Computed values

We ran r2SCAN+rVV10 on a C atom (bonded to 3 H and C; 3.6 Å above the adsorbate-free surface's top heavy atom) of intact adsorbed AlEt3 on dehydrated a-SiO2 (strained, exposed Si sites, 1.4 free OH nm⁻²) (coverage 0.69 per nm²) (remark: one small patch, and a learned potential made the glass; the surface is metastable, as it has a lower form; at best metastable, as a reacted form is lower) and found that its internuclear distance of the carbon-hydrogen bond is 1.09 Å and its C-C bond distance is 1.54 Å.

When a C atom (bonded to 3 H and C; one of 5 alike) of intact adsorbed Ta(OEt)5 on hydroxylated α-Al2O3(0001) slab carrying 15.3 bridging OH groups per square nanometer of surface (coverage 0.73 per nm²) is calculated with r2SCAN+rVV10, the internuclear distance of the carbon-hydrogen bond is 1.09 Å, the C-C bond distance is 1.52 Å and the height h above the top non-H atom of the adsorbate-free slab is 3.7 Å.

When a C atom (bonded to 3 H and C; one of 2 alike) of intact adsorbed iPrOH on fluorinated monoclinic HfO2(001), with 7.6 bridging F per nm² (coverage 0.95 per nm²) is calculated with r2SCAN+rVV10 (remark: one of several forms of this termination; the surface is metastable, as it has a lower form), the internuclear distance of the carbon-hydrogen bond is 1.09 Å, the C-C bond distance is 1.51 Å and the height h above the top non-H atom of the adsorbate-free slab is 2.8 Å.